Simulation summary

| Compound | System | Theory | Distance from H to Be (the 3 nearest Be) [Å] | Stretching force constant between H and Be (the 3 nearest Be) [eV/Å²] | Distance from H to Be (the 4th nearest Be) [Å] | Stretching force constant between H and Be (the 4th nearest Be) [eV/Å²] |
|---|---|---|---|---|---|---|
| alpha-beryllium oxide | H dopant on an O site, defect charge of +1 | DFT-r2SCAN | 1.78 | -1.0 | 1.92 | -1.5 |